DFT results

orthorhombic B₅P₂AsSb₂ (space group Imm2) by LMBJ → calculated widest gap near the Fermi level 1.063 eV, calculated gap between filled and empty levels 1.063 eV